Calculated properties

DFT-PBEsol predicts that Mg5 cluster on H-terminated Si(111) (one H per top Si atom) (lowest form found, unreacted with the surface) (remark: the same calculation in r2SCAN+rVV10 missed its lab check; a larger cell may hold a lower, longer shape; rests on an intact structure that is metastable against reacting with the surface; a cluster reacted with the surface in this method; the flat form may be barely stable, or a saddle) has an E_b = [n E_adatom/slab − E_cluster/slab − (n − 1) E_slab]/n of 0.43 eV, a detachment energy of one atom to an isolated adatom of 0.57 eV, an E/atom above the bulk metal of 1.16 eV, a cohesive energy per atom of the adsorbed cluster, including its bonding to the surface, vs. free atoms (positive = bound) of 0.56 eV and a fragmentation energy into adsorbed clusters of 3 and 2 atoms of 0.87 eV. optB88-vdW//rev-vdW-DF2 predicts that C2H2* dissociation to 2 CH* on Ir(111) pre-covered with 23.3 B atoms/nm² (1.03 nm² cell) (remark: not checked against measurements; the surface itself rearranges; the layer rearranges into a higher form than its reference, and a lower one may exist; the layer rearranges into a lower form than its reference; the search may have missed a lower arrangement of the layer) has a reaction energy E_rxn, non-interacting separate adsorbates of -1.43 eV. LC-ωPBE-D3(BJ)/SMD//B3LYP-D4 predicts that the Si–N bond-breaking reaction between H2PO4⁻ and a cluster mimicking silicon nitride (SiF3-NHSiH3) under aqueous conditions (3 further explicit waters, etchant at 1 mol/L, an alternative to the lowest path found, associative path) (remark: this method missed its lab check; ωB97M-V's Si-N barriers are far below those from measured etch rates) has a Gibbs free energy barrier at 25 °C (largest rise from the reactants or any preceding minimum) of 41.4 kJ mol⁻¹. DFT (r2SCAN) predicts that a fluorine interstitial defect (F_i) in Al3Nb [#139] (D022 structure) has a relaxation volume V_rel calculated with a supercell of 256 lattice sites of 13.4 Å^3 and a minimum interatomic distance between the defect atom and Al of 1.80 Å. DFT (LDA) gives monoclinic (P21/c) Hf0.5Zr0.5O2 with Al on 12.5% of cation sites and F on 6.25% of anion sites (stress-free, one quasi-random Hf14Zr14Al4O60F4 cell) (remark: not checked against measurements) a mean high-frequency relative permittivity of 4.80. r2SCAN ΔSCF on r2SCAN+rVV10 geometries predicts that a Ru atom (bonded to 7 C, and to 2 Al and 2 Ru of the surface) of intact adsorbed Ru(EtCp)2 on pristine RuAl (110) facet (coverage 1.00 per nm²) (remark: its lab check passed, but had no case like this; partly dissociated, with a bond stretched by over 18%; its calibration, in a metal, may not carry over; at best metastable, as a reacted form is lower; less sure for a transition metal in a compound) has a Ru 3d5/2 binding energy (referenced to the Fermi level, calibrated to one measured line) of 279.68 eV. transition-state theory on optB88-vdW//r2SCAN+rVV10 predicts that MoO2Cl2 adsorbed on a full inhibitor layer of (dimethylamino)trimethylsilane (bound by SiMe3(NMe2) → SiC5H14N* + ½ H2; 2.0 per nm²), less one molecule per cell, on bare Co(0001) surface (1.47 nm² cell) (remark: not checked against measurements; with estimated vibrations) has an Arrhenius activation energy of molecular desorption at 400 °C of 2.45 eV, a base-10 logarithm of the rate constant for desorption of the intact molecule in s⁻¹ at 250 °C of -6.4, a base-10 logarithm of the rate constant for desorption of the intact molecule in s⁻¹ at 400 °C of -1.1 and a base-10 logarithm of the rate constant for desorption of the intact molecule in s⁻¹ at 550 °C of 2.2. PBEsol on HSE06 geometries predicts that the vacancy-hafnium pair (VZn–HfIn) in InGaZnO4 [#10] (Ga and Zn ordered in rows, charge 0, spin 1/2, on the In site with 6 O at a mean 2.19 Å, about C1 symmetry, nucleus: Ga with 4 O at 1.84 to 1.88 Å, 2.42 Å from the atom with the most spin) (remark: this charge is never the stable one; the sign means little, as η is near 1) has a ⁶⁹Ga quadrupolar coupling constant C_Q of 12.7 MHz. rev-vdW-DF2 gives the reaction Al(CH3CH(CH2)CH3)3Cl* + Ti(N(CH3)2)2Cl* → Ti(CH3CH(CH2)CH3)(N(CH3)2)2Cl* + Al(CH3CH(CH2)CH3)2Cl* on Al-terminated γ-TiAl(110) (remark: this method missed its lab check; a lower minimum lies just before the saddle) a ΔE‡ from the separately adsorbed reactants of 1.61 eV. transition-state theory on r2SCAN+rVV10 gives (1-ethyl-1,4-cyclohexadiene)(ethylbenzene)ruthenium adsorbed on a full inhibitor layer of acetic acid (bound by AcOH + OH* → C2H3O2* + H2O; 3.4 per nm²) on amorphous SiO2 with 4.1 OH per nm² (1.45 nm² cell, gas at 10 Pa) (remark: not checked against measurements; one patch of a glass that a learned potential made; the slab has a lower form; with estimated vibrations) a log₁₀ of the equilibrium fractional surface coverage of the undissociated molecule at 250 °C, reactions excluded of -8.2. transition-state theory on CCSD(T)//PBE0-D3(BJ) gives the gas-phase reaction TiCl3(NHiPr) → TiCl3(NH2) + propene (remark: not checked against measurements) a lg(k∞/s⁻¹) at T = 200 °C of -16.3, a lg(k∞/s⁻¹) at T = 300 °C of -10.9 and a lg(k∞/s⁻¹) at T = 400 °C of -7.1. DFT (r2SCAN) gives an ordered alloy with S on 1 of 8 N sites in AlN [#186] (wurtzite structure, neutral Al8N7S cell of symmetry P3m1, in tension along [0001], other stresses relaxed) (remark: run without spin, though a magnetic state lies lower at the highest stress) a length of the most stretched Al–N bond at 11.8% tensile strain of 2.325 Å, a length of the most stretched Al–N bond at 12.5% tensile strain of 2.402 Å, a length of the most stretched Al–N bond at 13.1% tensile strain of 2.571 Å and a length of the most stretched Al–N bond at 15% tensile strain of 3.952 Å. r2SCAN+rVV10 gives β-Si3N4(0001) with 6.0 OH and 6.0 NH per nm², after F-for-OH exchange at 2.0 per nm² (1.50 nm² cell) (remark: from a provisional projection; the starting surface has a lower form) a F-Si ICOHP (avg.), added F attached to 1 Si of -8.77 eV and an ICOBI_avg (F–Si) for added F with 1 F–Si bonds of 0.64. RPBE//rev-vdW-DF2 predicts that the reaction CH3C(CH3)OH* → CH3C(CH3)O* + H* on Mo(110) (remark: not checked against measurements) has a reaction energy E_rxn, non-interacting separate adsorbates of -1.31 eV. LAK on r2SCAN geometries predicts that an O atom (bonded to 4 In at 2.20 to 2.39 Å) in amorphous In-Ga-Zn oxide (In:Ga:Zn = 3:1:2) (defect-free, quenched sample 7) (remark: such values missed their lab check; a learned potential made the glass) has a nuclear quadrupole coupling constant C_Q of ¹⁷O of 3.09 MHz. rev-vdW-DF2 predicts that the reaction Cu(dmap)2* → Cu(CH3N(CH3)CH2C(CH3)O)(dmap)* + H* on Al-terminated θ-CuAl2(001) precovered with 1.1 dmap per nm² (1.83 nm² cell, dmap: 1-dimethylamino-2-propoxide) (remark: this method missed its lab check on clean surfaces' barriers; the surface itself rearranges; it binds differently on the clean surface) has a change in apparent activation energy relative to the clean surface, both measured from the gas phase of 0.58 eV. DFT (LDA) gives rutile TiO2 with 1 Al for Ti and 1 Ta for Ti in 8 formula units (lowest arrangement found, (110) film at 0% biaxial strain, space group Cm, the ideal rutile cell's axes a ≤ b) (remark: the same calculation in r2SCAN+rVV10 missed its lab check; for one orientation of the dopants; the cell is polar, so this may be a frozen ferroelectric's response; r2SCAN+rVV10 missed a lab check of how strain shifts anatase's soft mode; undoped rutile TiO2 comes out much too soft) a soft-mode frequency along the a axis of 115 cm-1, an ω_soft (E ∥ b) of 115 cm-1, a soft TO mode frequency for E ∥ c of 115 cm-1, a soft-mode fraction of the ionic dielectric constant along a of 0.31, a Δε_soft/ε_ion along b of 0.31 and a soft-mode dielectric strength normalised to the sum over all polar phonons (E ∥ c) of 0.10. DFT (r2SCAN) predicts that an O atom (bonded to 3 In; 3.36 Å from the defect) at interstitial H (charge +1; as a hydroxyl; nearest metals In at 2.5 Å, In at 2.7 Å, Zn at 2.8 Å, In at 2.9 Å and In at 3.0 Å) in amorphous In-Ga-Zn oxide (In:Ga:Zn = 5:1:3) (remark: such values missed their lab check; a learned potential made the glass) has a nuclear quadrupole coupling constant C_Q of ¹⁷O of 6.12 MHz and a quadrupole asymmetry parameter η of 0.43. r2SCAN-D4//ωB97X-D3(BJ) predicts that the gas-phase dissociative electron attachment e⁻ + SnCl3(NHMe) → SnCl3⁻ + NHMe (remark: not checked against measurements) has an E_th (thermochemical, 0 K) of -1.54 eV. vdW-DF2 gives (3-aminopropyl)triethoxysilane adsorbed on TiN(111), with a full layer of O in the places of the next N, and H on one O in three (coverage 0.62 per nm², reacted: SiC9H24NO3 (with H from the surface, unbound)) (remark: not checked against measurements; an idealized termination; other products may be lower) an adsorption energy with surface reaction, referenced to the gas-phase molecule (exothermic negative) of -1.74 eV. detailed balance with unit sticking on rev-vdW-DF2 predicts that Pt(CH3)2(cod) adsorbed on Si-terminated PtSi(011) (axes b < a < c) (cod: 1,5-cyclooctadiene) (remark: this method missed its lab check on binding energies) has a log10(k_d/s⁻¹) for desorption at 200 °C of -2.5, a log10(k_d/s⁻¹) for desorption at 300 °C of 1.2 and a log10(k_d/s⁻¹) for desorption at 400 °C of 3.7. DFT (r2SCAN) predicts that an In atom (bonded to 6 O; 3.95 Å from the defect) at an O vacancy (charge +2; the missing O was bonded to 2 In and 1 Ga; nearest metals In at 2.1 Å, Ga at 2.4 Å, In at 2.8 Å, In at 3.1 Å and In at 3.5 Å) in amorphous In-Ga mixed oxide with a molar In-to-Ga ratio of 3:1 (remark: such values missed their lab check, which had only other elements; a learned potential made the glass; includes a lasting rearrangement of the glass; the sign means little, as η is near 1) has a C_Q(¹¹⁵In) of -157 MHz and a quadrupole asymmetry parameter η of 0.91. r2SCAN ΔSCF on r2SCAN+rVV10 geometries predicts that an S atom (bonded to 2 Ni and 2 Al of the surface) of reacted COS (split into CO (on Ni) and S (on Al and Ni)) on pristine NiAl (110) facet (coverage 1.08 per nm²) (remark: its lab check passed, but had no case like this; other products may be lower) has a S 2p3/2 binding energy (referenced to the Fermi level, calibrated to one measured line) of 161.43 eV. B2GP-PLYP-D3(BJ)//ωB97X-D3(BJ) gives the gas-phase dissociative ionization e⁻ + HfH3 → HfH2 + H⁺ + 2 e⁻ (remark: not checked against measurements) an E_th (thermochemical, 0 K) of 16.74 eV.